crystal, theory, energy referenced to the starting point [eV]
"Si: silicon with 1 N and 2 S added, and 4 Si removed, in charge state +1, structure 34ea7d", PBEsol, -0.77
"HfO2: polar orthorhombic HfO2 with 2 O, 1 Zr and 2 H added, and 1 Hf removed, in charge state +2, structure 4dcd9a", PBEsol, -1.16